Computed values

Q: What does PBEsol give for Ca2MgCdN2I2 in #35?
A: The energy of mixing from Mg3CdN2I2 and Ca3CdN2I2 in the Cmm2 structure is 19.23 meV/atom.